## intermediate structure of parallel bilayer WS2 halfway between the AbA BcB and AbA CaC configurations, sites lettered from the bottom, anions in capitals, doped by two symmetric gates, carriers at 300 K, atoms held fixed
rev-vdW-DF2 results
remark: not checked against measurements
ΔF_el relative to AbA BcB stacking (n_h = 3×10¹³ cm⁻²): 16.28 meV per unit cell
ΔF_el relative to AbA BcB stacking (n_h = 1×10¹³ cm⁻²): 15.72 meV per unit cell
ΔF_el relative to AbA BcB stacking (n_h = 0.3×10¹³ cm⁻²): 15.46 meV per unit cell
electronic free energy relative to AbA BcB stacking with no carriers: 15.34 meV per unit cell
electronic free-energy difference ΔF from the AbA BcB configuration at 0.3×10¹³ electrons/cm²: 15.34 meV per unit cell
electronic free-energy difference ΔF from the AbA BcB configuration at 1×10¹³ electrons/cm²: 15.34 meV per unit cell